Calculations on vacancy-compensated La-doped Pca2₁ ZrO₂, La on 6.25% of cation sites and vacancies on 1.56% of O sites ((001) film, -2% biaxial strain, one Zr₃₀La₂O₆₃ SQS) with r²SCAN+rVV10 yield a mean Z* of La of 4.34 e, a mean Z* of Zr of 5.36 e and a mean Z* of O of -2.69 e.